First-principles data

With DFT-LDA, we obtain for rhombohedral Nb2Cr3Al in R-3m a DOS within ~0.4 eV of EF of 0.666 states/eV per atom.
With BEEF-vdW, we obtain for Ag substituting for Ir (13-fold site) in HfIr5Al4 in P4/mmm (1 in 20) a DOS within ~0.4 eV of EF of 0.239 states/eV per atom.
Calculations on SrMg3Ag2 in P6/mmm with HISS yield a DOS within ~0.4 eV of EF of 0.430 states/eV per atom.
With r2SCAN meta-GGA, we obtain for Pd on the Al site in trigonal Co2AlSi2 in P-3m1 (1 in 6) a DOS within ~0.4 eV of EF of 0.429 states/eV per atom.